Calculated properties

- Cs3NaS4 in Immm: GGA-PBEsol minimum optical phonon frequency ω_min at the Γ point (imaginary modes negative) 42.15 cm-1
- SrSn2Te3 in P-3m1: GGA-PBEsol minimum optical phonon frequency ω_min at the Γ point (imaginary modes negative) 49.88 cm-1
- Be2Hg3S4Se in Imm2: MACE-MPA-0 (machine-learned potential) minimum optical phonon frequency ω_min at the Γ point (imaginary modes negative) 11.75 cm-1
- La4Tl2O in I4/mmm: MACE-MPA-0 (machine-learned potential) minimum optical phonon frequency ω_min at the Γ point (imaginary modes negative) 37.75 cm-1
- MgZr3N4 in I4/mmm: MACE-MPA-0 (machine-learned potential) minimum optical phonon frequency ω_min at the Γ point (imaginary modes negative) 143.6 cm-1
- CaCu4Sb12 in Im-3: GGA-PBEsol minimum optical phonon frequency ω_min at the Γ point (imaginary modes negative) 12.73 cm-1
- Rb2TlCl5 in I4mm: DFT-LDA minimum optical phonon frequency ω_min at the Γ point (imaginary modes negative) 11.89 cm-1
- Ti2Al3Co3 in R-3m: PET-OMat-S (machine-learned potential) minimum optical phonon frequency ω_min at the Γ point (imaginary modes negative) 115.0 cm-1